Calculations on a neutral Se vacancy in NiSe (P-3m1) (36-atom cell, Ni-rich) with HSE06 (remark: doubtful: it includes the strain energy of another functional's geometry) yield a defect formation enthalpy ΔHf of 1.46 eV.
Calculations on the neutral point defect Va_Fe in FeK2O6I (No. 225) (40-atom cell, from the pure elements) with PBEsol (remark: not the ground state) yield a defect formation enthalpy ΔHf of 5.06 eV.
Calculations on the neutral point defect Hf_Ti in hafnium titanium indium nitride HfTiInN (No. 164) (32-atom cell, from the pure elements) with PET-MAD-S 1.6 (machine-learned potential) yield a defect formation enthalpy ΔHf of 0.14 eV.
With TM, we obtain for a neutral Co-on-Al antisite (12-fold site) in HfCoAl5 (P4/mmm) (28-atom cell, from the pure elements) (remark: doubtful: it includes the strain energy of another functional's geometry) a defect formation enthalpy ΔHf of -0.43 eV.
With MACE-MPA-0 (machine-learned potential), we obtain for a neutral Mn-on-Co antisite (site 1 of 4) in V2MnCo9 (P4/mmm) (48-atom cell, from the pure elements) a defect formation enthalpy ΔHf of 0.23 eV.
With rVV10, we obtain for the neutral point defect Ge_i in GeFCl (No. 1) (36-atom cell, from the pure elements) a defect formation enthalpy ΔHf of 1.57 eV.
Calculations on a neutral Pb vacancy in SrPb2O2Cl2 (C2/m) (28-atom cell, from the pure elements) with rSCAN (remark: doubtful: it includes the strain energy of another functional's geometry) yield a defect formation enthalpy ΔHf of 4.81 eV.
Calculations on a neutral W vacancy (4-fold site) in W4C3 (I4/mmm) (35-atom cell, C-rich) with r²SCAN yield a defect formation enthalpy ΔHf of 1.08 eV.
With r²SCAN, we obtain for a neutral Zr vacancy (next to 1 Ga, 12 Mn and 3 Zr) in Zr3Mn8Ga (P3m1) (36-atom cell, from the pure elements) (remark: doubtful: it includes the strain energy of another functional's geometry) a defect formation enthalpy ΔHf of 1.43 eV.
Calculations on the neutral point defect Va_Al in lanthanum yttrium aluminum oxide LaYAl2O6 (No. 44) (40-atom cell, from the pure elements) with MACE-MPA-0 (machine-learned potential) yield a defect formation enthalpy ΔHf of 11.23 eV.
Calculations on a neutral Ge vacancy in BeHgGeSe4 (I-4) (35-atom cell, from the pure elements) with HSE06 (remark: doubtful: it includes the strain energy of another functional's geometry) yield a defect formation enthalpy ΔHf of 4.87 eV.
With PBEsol+D3(BJ), we obtain for a neutral Li interstitial in GaBP2 (Pm) (24-atom cell, from the pure elements) (remark: doubtful: it includes the strain energy of another functional's geometry) a defect formation enthalpy ΔHf of 0.45 eV.
With HSE06, we obtain for a neutral P-on-As antisite in B3PAsSb (Cm) (36-atom cell, from the pure elements) (remark: doubtful: it includes the strain energy of another functional's geometry) a defect formation enthalpy ΔHf of -0.54 eV.
Calculations on a neutral In vacancy (site 1 of 5) in In12SnBi3 (P4/mmm) (32-atom cell, from the pure elements) with PBEsol yield a defect formation enthalpy ΔHf of 0.55 eV.
With HSE06, we obtain for the neutral point defect Va_Mo in MoTaS3Se (No. 164) (36-atom cell, from the pure elements) (remark: doubtful: it includes the strain energy of another functional's geometry) a defect formation enthalpy ΔHf of 6.37 eV.
Calculations on the neutral point defect Pd_Cu (site 2 of 2) in Y5PdCu4 intermetallic (No. 123) (40-atom cell, from the pure elements) with PET-OMat-S (machine-learned potential) yield a defect formation enthalpy ΔHf of -1.26 eV.